We ran r2SCAN+rVV10 on monoclinic Ag2SnF7 (space group #15) and found that its G is 8 GPa and its E is 22 GPa.
When rhombohedral Sc4CoNi2 (space group #166) is calculated with r2SCAN meta-GGA, the G is 43 GPa and the E is 111 GPa.